According to vdW-DF-C09, Sn₅Ge₄Si (Imm2) (at p = 6 GPa) has a density of states within about 0.2 eV of the Fermi energy of 0.061 states/eV per atom. According to DD-PBE0, SrCaNCl (P6₃mc) has a calculated electronic band gap of 3.93 eV. At the HSE06 hybrid DFT level, Ga₃AlAs₂Sb₂ (Pmm2) (in the Ga₃AlP₂Sb₂ lattice) shows a lowest q = 0 optical phonon frequency ν_opt (minus sign if imaginary) of 53.07 cm^-1. According to DFT (PBEsol), LuZr2NbO8 (I-4) has an atomic volume of 11.3 Å3/atom. At the SOGGA level, MnCo₂Al₃ (P4/mmm) shows a net magnetic moment μ of 0.30 μB/atom. According to optB86b-vdW, LaCu₂HgSi (I4mm) (in the LaZn₂HgSi lattice) has a density of states within about 0.2 eV of the Fermi energy of 0.548 states/eV per atom. At the DFT (PBEsol) level, Sc₂RuAl (Fm3̄m) shows a calculated electronic band gap of 0.00 eV. According to r2SCAN+D3(BJ)-ATM, KRhS₂ (P3̄m1) has a CBM effective mass of 0.46 m₀. According to DFT (PBEsol), RbLi₂InBr₄Cl₂ (P1̄) has a transverse acoustic velocity vT in polycrystalline form of 1.452 km/s and a Debye temperature from elastic wave velocities of 154.7 K. According to rev-vdW-DF2, GeO (Pmn2₁) has a calculated electronic band gap of 1.22 eV. According to r2SCAN+D3(BJ)-ATM, BaSrI₂Cl₂ (R3m) has a CBM effective mass of 0.80 m₀. According to rVV10, Bi6S2Se2Te5 (C2/m) has an atomic volume of 33.2 Å3/atom.